* Ti2Co3NiSi3Ge in P1: HSE06 hybrid DFT formation enthalpy -0.41 eV/atom
* IrCo<sub>2</sub>Al (110) surface in P4/mmm, no. 123, t<sub>film</sub> = 5.5 Å: DFT-LDA E<sub>vac</sub> − E<sub>F</sub> 4.90 eV
* Pb<sub>5</sub>STe<sub>3</sub>Se in Imm2, no. 44: r2SCAN meta-GGA hole eff. mass (directional harmonic avg.) 0.162 m_0
* Sc<sub>2</sub>Pd<sub>2</sub>Ge<sub>3</sub> in Cmcm, no. 63: PET-MAD-S 1.6 (machine-learned potential) formation enthalpy -0.78 eV/atom